Formula, Space group, Case, Functional, Remark, Result
"ZrO2(-111) (monoclinic, clean surface)", -, "ordered monolayer of the phosphonic acid C6H6F9O3P (R-PO(OH)2 → RPO3H* + H*, R = 1H,1H,2H,2H-perfluorohexyl, H* on a surface anion), Γ = 3.38 molecules nm⁻², 3/cell", BEEF-vdW on rev-vdW-DF2 geometries, not checked against measurements, SAM formation energy per molecule vs the unfunctionalized surface and gas-phase precursor (negative if exothermic) -2.95 eV
cleavage of the Sc–N bond by HCl in water for the ScCl2(H2O)-NHSc(OH)2(H2O) cluster model of ScN, -, "3 more waters included explicitly, 1 mol dm⁻³ etchant with its components already associated, metal first takes up the new ligand", LC-ωPBE-D3(BJ)/SMD//B3LYP-D4, "this method missed its lab check; the change with temperature is unreliable; the metal has fewer neighbors than in many solids, so may react far more easily than its film; the metal may hold too few waters; ωB97M-V's barriers on metals are below measured ones; forms with a further bridge, which can be much lower, were left out", lg(k/s⁻¹) per bond from Eyring theory at 80 °C and c(preassociated etchant) = 1 mol/L 2.9
"Zr_Ga-substituted α-Ga2O3 (R-3c) at an Zr fraction of 1.56% on the Ga site, 6.5×10²⁰ cm⁻³", -, "periodic dopants in the neutral charge state, lattice vectors of the r2SCAN-relaxed undoped host, spin-orbit effects omitted", TASK on r²SCAN geometries, not checked against measurements, avg. energy of the Zr d level in the CB (vs. VBM) 6.11 eV; conduction-band Zr d-level bottom (VBM set to zero) 6.04 eV; E_top − E_VBM for the Zr d level in the conduction band 6.23 eV; Zr d-level filling in the conduction band 0.0 %; percentage zirconium character of the resonant Zr d level in the conduction band 71 %
(0001)-oriented β-Si3N4 with 6.0 NH2 and 6.0 NH surface species per nm², -, "band of the skeletal bend at C bonded to three C and Ru (mixed with the C-C stretch of CH2 bonded to two C; antisymmetric Ru-C stretch of CH bonded to two C and Ru; the lower in wavenumber of 2 such; one mode per cell) at the reacting site after the step N-H* + Ru(EtCp)(dmpd) → N-Ru(EtCp)* + Hdmpd (dmpd = 2,4-dimethylpentadienyl), cell covering 1.5 square nanometres", rev-vdW-DF2, not checked against measurements; the product may have lower forms, infrared intensity per cell for polarization perpendicular to the surface 0.2 km/mol
4H-silicon carbide, "P63mc, #186", "S-C pair (S_C–C_i), 4H polytype, charge +1, spin 1/2, on the hexagonal site of C, about C1 symmetry, nucleus: C with 1 C at 1.42 Å and 2 Si at 1.73 to 1.97 Å, part of the defect and with the most spin", PBEsol on HSE06 geometries, -, ¹³C Fermi contact term a 28.1 MHz; axial component b of the carbon-13 hyperfine tensor (A∥ = a + 2b) 41.2 MHz; Voronoi spin population of the atom 0.453 electrons
excess Be atom in non-crystalline Ni50Ta50, -, "optimized from starting points in the largest free-volume pockets, avg. over sites", DFT-r2SCAN, a learned potential made the glass, magnetic moment of Be at rest (not at a saddle point) 0 μB; dNN of Be at its relaxed site 2.10 angstrom
gas-phase dissociative ionization e⁻ + AlMe2(acac) → AlMe2 + acac⁺ (rearranged) + 2 e⁻, -, acac: acetylacetonato, CCSD(T)//ωB97X-D3(BJ), not checked against measurements, thermochemical threshold at 0 K 14.32 eV
"second transition state in the aqueous oxidation of the Si-Si bond of Si(OH)2-Si on an edge of a ten-atom cage cut from silicon and capped with H, as on a (100) face (a cluster model of silicon) by H2SO5", -, "3 further explicit waters, etchant at 1 mol/L, its parts already together, multistep oxidation; at this point: Si-O forms, Si-Si breaks, O-O breaks and 2 H transfers", ωB97M-V/SMD//B3LYP-D4, -, Wiberg bond index of the Si–Si bond to the leaving group 0.74; q_IAO(central Si) 1.13 e; partial charge on the leaving silicon from intrinsic atomic orbital analysis 0.03 e
excess Co atom in non-crystalline La2O3, -, Fermi energy at midgap, DFT-r2SCAN, not checked against measurements; a learned potential made the glass, most stable charge state 1 e
molybdenite (molybdenum(IV) sulfide), "P63/mmc, #194", "C-N pair (C_S–N_S), 2H polytype, at the measured lattice, charge -1, C3v symmetry, local vibrational mode: the 2nd highest of 4, shared by the defect's C and N", DFT-r2SCAN, -, Δω_harm (¹⁴N → ¹⁵N at the defect N) -9.3 1/cm; harmonic isotopic shift Δν relative to ¹²C on ¹³C labeling of the defect's C atom -15.8 1/cm
amorphous In-Ga-Zn oxide (In:Ga:Zn = 1:3:6), -, "Ga atom (neighbours O at 1.85, 1.87 and 1.88 Å; H at 1.64 Å; nearest metal Zn at 3.07 Å; 1.64 Å from the defect) at an O vacancy holding one H (charge +1; as H on metal; the missing O was bonded to 1 Ga and 3 Zn; nearest metals Ga at 1.8 Å, Zn at 2.0 Å, Zn at 2.3 Å, Zn at 2.8 Å and Ga at 3.4 Å)", DFT-r2SCAN, "not checked against measurements; a learned potential made the glass; without the cell's charged background, about 0.2 eV higher per unit of positive charge; with the core hole its sign may differ", initial-state Ga 1s core-level shift (CLS) from the mean Ga binding energy in the defect-free film 0.43 eV; initial-state Ga 1s core-level binding energy shift relative to the same atom in the defect-free structure 0.34 eV
monoclinic hafnium dioxide, -, "In-S pair (In_Hf–S_O), lowest-energy configuration for each charge state", DFT-HSE06, not checked against measurements, "ΔEf (q = +3, EF = E_VBM) at a hydrostatic volume change ΔV/V0 = -1.5% 255 meV; ΔEf (q = +3, EF = E_VBM) at a hydrostatic volume change ΔV/V0 = +1.5% -327 meV; strain-induced shift in formation energy under -2% in-plane biaxial strain on (001), q = +3, EF = E_VBM 120 meV; strain-induced shift in formation energy under +2% in-plane biaxial strain on (001), q = +3, EF = E_VBM -398 meV; strain-induced shift in formation energy for charge state q = +3 with EF at the valence band maximum, uniaxial stress along [100], ε = -1% -40 meV; strain-induced shift in formation energy for charge state q = +3 with EF at the valence band maximum, uniaxial stress along [100], ε = +1% 21 meV"
F-43m 3C-SiC with Mg impurities filling 6.25% of the Si sites (N_Mg = 3.0×10²¹ cm⁻³), -, "periodic dopants in the neutral charge state, lattice vectors of the r2SCAN-relaxed undoped host, spin-orbit effects omitted", LAK on r²SCAN geometries, not checked against measurements; its carriers are neither clearly free nor bound; the valence band edge is ill-defined, "calculated mean energy of the lowest minority-channel dopant-induced gap band relative to the valence-band maximum 0.12 eV; calculated bottom of the lowest in-gap impurity band (minority spin) above the VBM -0.06 eV; calculated EIB,top − E_VBM for the lowest minority-spin in-gap impurity band 0.72 eV; occupancy f of the lowest minority-spin impurity band (IB) in the gap 90 %; localisation on the Mg atom of the lowest minority-spin in-gap impurity band 6 %; proportion of the lowest in-gap impurity band localised on the neighbours of Mg (minority spin) 52 %"
"In-Ga-Zn oxide (amorphous, 5:1:6 metal atomic ratio)", -, "In atom (bonded to 6 O; 3.03 Å from the defect) at an O vacancy with one H 3.7 Å away (charge -1; as H on metal; the missing O was bonded to 2 In and 2 Zn; the metals nearest to the vacant site are Zn at 1.8 Å, In at 2.0 Å, Zn at 2.3 Å, In at 2.7 Å and In at 3.4 Å)", LAK on r²SCAN geometries, "such values missed their lab check, which had only other elements; a learned potential made the glass; it may ionize in a larger cell; metals trap two of the electrons, and in HSE06 such forms are almost never as stable as charge +1", ¹¹⁵In nuclear quadrupole coupling constant (C_Q) 174 MHz
the gas-phase abstraction Si(CH3)4 + O → Si(CH2)(CH3)3 + OH, -, -, ωB97X-D3(BJ), -, change in entropy from reactants to products at 298 K and 1 bar 55.4 J/(mol K); zero-point vibrational energy contribution to the heat of reaction -14.2 kJ mol⁻¹
hexagonal ruthenium metal, "P63/mmc, #194", "Ir randomly substituted for Ru, defect-to-lattice-site ratio 25.0:100", DFT-PBEsol, -, closest Ir···Ir contact 2.63 angstrom; d_min(Ir–Ru) 2.61 angstrom; closest Ru···Ru contact 2.60 angstrom
SiO2/4H-SiC structure with polar interfaces, -, "C atom (bonded to 1 H at 1.09 Å, 1 C at 1.70 Å and 2 Si at 1.86 to 1.87 Å; 3.8 Å from the defect's centre; 0.1 Å into the amorphous SiO2 from the interface at the Si face (0001) of 4H-SiC) at an O vacancy (charge +2; 2.7 Å into the amorphous SiO2 from the interface at the Si face (0001) of 4H-SiC) in a stack", HSE06 ΔSCF, atoms' shifts narrowly missed their lab check; one small model of the interface; not converged with the cell's size, "EB(C 1s, with defect) − EB(C 1s, same atom without defect) 2.43 eV"
HZO, "P-1, #2", "Cr interstitial (Cr_i), atomically ordered alloy", r²SCAN with HSE06 band edges, a lower state may be missing; an unsure finite-size correction, no-phonon line energy for electron trapping by the defect in charge state +3 3.04 eV; Franck-Condon shift dFC for capture of an electron by a center of charge +3 1.41 eV; mean energy of the phonons coupled to electron capture by a center of charge +3 52 meV; lower-bound Huang-Rhys factor for capture of an electron by the defect with charge +3 26.9; configuration-coordinate crossing-point barrier for electron capture by the +3 charge state 0.47 eV; FWHM at 300 K of the luminescence from electron capture by a centre of charge +3 0.73 eV
amorphous GaZnO_x (Ga/Zn = 5/1), -, "Ga atom (neighbours O at 1.87, 1.88, 1.89 and 2.09 Å; H at 1.63 Å; nearest metal Ga at 2.65 Å; 1.63 Å from the defect) at an O vacancy holding one H (charge -1; as H on metal; the missing O was bonded to 2 Ga and 2 Zn; nearest metals Zn at 1.6 Å, Ga at 1.8 Å, Ga at 2.1 Å, Zn at 2.2 Å and Ga at 3.2 Å)", r²SCAN ΔSCF, "not checked against measurements; a learned potential made the glass; metals trap two of the electrons; without the cell's charged background, about 0.2 eV higher per unit of positive charge", Ga 2p XPS binding energy shift vs. the mean over Ga atoms in the defect-free film -0.34 eV
elementary step Al(CH3)2Cl(ads) + ZrF4(ads) → Al(CH3)2ClF(ads) + ZrF3(ads) on Al-terminated D0_23 ZrAl3(110), -, -, r²SCAN+rVV10//rev-vdW-DF2, this method puts whole depositions too far uphill, "reaction energy relative to isolated adsorbed species, without coadsorbate interactions 0.70 eV"
heavily doped InGaZnO4 (R3m) in which 1.4×10²¹ lead atoms per cm³ replace 11.1% of the gallium atoms, -, "crystal with separate Ga and Zn layers, neutral dopants in a periodic supercell, undoped r2SCAN lattice parameters, without SOC", HSE06 on r²SCAN geometries, not checked against measurements, "calculated mean energy of the in-gap dopant band (majority spin, VBM = 0) 2.00 eV; calculated lower edge of the spin-up (majority) impurity band in the bandgap relative to EV 1.61 eV; calculated height of the majority-spin in-gap dopant band top above the VB edge 2.08 eV; filling fraction of the dopant-induced majority-spin band in the gap 100 %; fraction of the majority-spin in-gap impurity band localized on Pb 36 %; contribution of the atoms neighboring Pb to the majority-spin in-gap impurity band 47 %"
"AlH(CH3)2/CoAl(110) adsorption system (Al/Co-terminated, 14.3 Al/nm² preadsorbed)", -, 0.91 nm² of surface per periodic cell, r²SCAN+rVV10//rev-vdW-DF2, the same calculation in rev-vdW-DF2 missed its lab check on clean surfaces; it may split as it lands; an adsorbed state may be short-lived; the slab's lower magnetic state isn't used, "E_ads − E_ads(clean surface), positive if weaker 0.92 eV"
O-site F dopant in amorphous InGaZnO (In/Ga/Zn = 2/1/1), -, mean across sites, DFT-r2SCAN, a learned potential made the glass; not checked against measurements; a lower hop is often missed; one hop doesn't show how mobile it is, lowest energy barrier for one F jump between sites at charge state +1 1.79 eV
Ru2Si, Pnma, "free-standing 0.79 nm diameter [010] nanowire, 15 atoms per repeat, as Ru10Si5", DFT-r2SCAN, "magnetic here, unlike the bulk, perhaps spuriously", mean relative bond-length change Δd/d0 on relaxing the ideal bulk-truncated structure -2.4 %; maximum internuclear distance across the wire 7.3 angstrom